Calculated properties

We ran SG4 on a neutral Te-on-Mo antisite (site 2 of 3) in TaMo3Se7Te (space group P3m1) (36-atom cell) and found that its density of states within about 0.4 eV of the Fermi energy is 0.331 states/eV per atom.

When Ti4TaAl5 (space group P2/m) is calculated with PET-OMat-S (machine-learned potential), the bulk modulus B_0 is 119 GPa.

We ran r2SCAN on the Mg3Sc4Cu (110) surface (space group P4/mmm) (11.5 Å thick) and found that its theoretical bandgap is 0.0 eV.

We ran HSE06 on a bromine-for-oxygen substitution (next to 2 Ba and 4 Sr) in ordered Ba0.25Sr0.75O (space group Pm-3m) (1-in-16 replacement) and found that its theoretical largest energy gap near the Fermi level is 3.703 eV and its theoretical HOMO-LUMO gap is 0.000 eV.

When TiAuZnGa (space group P-1) is calculated with LDA, the density of states within about 0.4 eV of the Fermi energy is 0.566 states/eV per atom.

We ran HISS on Mo3MnRu2 (space group P4/mmm) and found that its theoretical bandgap is 0.0 eV.

When a neutral ruthenium-on-titanium antisite defect in TiRuIrSn (space group I-4m2) (32 atoms per supercell) is calculated with optB88-vdW, the density of states within about 0.4 eV of the Fermi energy is 0.418 states/eV per atom.

When Na5H4F (space group C2/m) is calculated with LDA (remark: doubtful: it includes the strain energy of another functional's geometry), the formation energy is -0.8 eV atom⁻¹.

We ran rigid-ion Morse (force field) on Sr6ZrO8 (space group Fm-3m) and found that its V/N is 18 A^3/atom.

When a barium-for-potassium substitution (site 1 of 2) in Cs3RbK2Sb2 (space group P3m1) (1-in-8 replacement) is calculated with r2SCAN, the energy of substitution is -0.4 eV.

We ran PET-OMat-S (machine-learned potential) on a cobalt-for-nickel substitution in Ti2Ni2Al (space group P4/mbm) (1-in-12 replacement) and found that its energy of substitution is 0.1 eV.

When the Ti2Ni (101) surface (space group I4/mmm) (14.2 Å thick) is calculated with PBEsol, the density of states within about 0.2 eV of the Fermi energy is 0.972 states/eV per atom.

When Ti12C3ON2 (space group Cmm2) is calculated with PBEsol (remark: doubtful: the cell and its end members may not have kept one structure), the enthalpy of mixing ΔH_mix from the P42/mnm end members Ti6C2N and Ti6O2N is -14.69 meV/atom.

When the (100) surface of SrMnGe (space group P4/nmm) (4.0 Å film) is calculated with HSE12 (remark: doubtful: it includes the strain energy of another functional's geometry), the surface energy γ is 0.9 J m⁻².

When Ga substituting for Pt in Mg4Pt2PdAu (space group R-3m) (1 in 8) is calculated with HSE06, the density of states within about 0.4 eV of the Fermi energy is 0.280 states/eV per atom.

We ran r2SCAN on a tin-for-aluminum substitution (next to 8 Al and 4 Rh) in Rh2Al5 (space group P6_3/mmc) (1-in-20 replacement) and found that its density of states within about 0.4 eV of the Fermi energy is 0.209 states/eV per atom.